orthorhombic lithium beryllium carbide (Li2BeC3) (Pmma) was studied in r2SCAN, where its E_f equals 0.05 eV atom⁻¹.